| Formula | Symmetry | System | Method | Remark | Result | lab value |
|---|---|---|---|---|---|---|
| MoVS3Se | - | sheet | PBEsol | doubtful | E_vac − E_F 5.90 eV | - |
| Sr3Cd2P4 (strontium cadmium phosphide) | C2/m | substitutional Ge on the P site (Ge_P) (8-fold site), 1 in 16 | HSEsol | - | calculated electronic gap between occupied and empty levels 0.000 eV | - |
| Nb2TiVO8 (niobium titanium vanadium oxide) | Imm2 | - | PET-OMat-S (machine-learned potential) | - | volume 11.8 Å^3/atom | - |
| alpha-tungstic oxide | P4/nmm | substitutional Pt on the W site (Pt_W), 1 in 8 | HSE06 | - | calculated maximum gap around the Fermi energy 1.566 eV; calculated electronic gap between occupied and empty levels 0.295 eV; total spin magnetic moment of the cell 2 μ_B; max. atomic spin moment m_s 0.836 μ_B | undoped WO3 (P21/c): band gap 2.8 eV (approximate) |
| intermetallic Sr3Pd7Al2 | C2/m | - | r2SCAN | - | density of electronic states g(E) within roughly 0.4 eV on either side of the Fermi level 0.368 states/eV per atom | - |
| Li3Tl2Br5 | C2/m | - | PBEsol | - | formation energy from the elements -1.34 eV/atom | - |
| Ta4SnC2As | P-6m2 | substitutional Hf on the Ta site (Hf_Ta) (site 1 of 2), 1 in 16 | rev-vdW-DF2 | - | density of electronic states g(E) within roughly 0.4 eV on either side of the Fermi level 0.396 states/eV per atom | - |
| intermetallic Mn5Fe2Ni3 | Cmmm | - | PBEsol | - | K_0 192 GPa | - |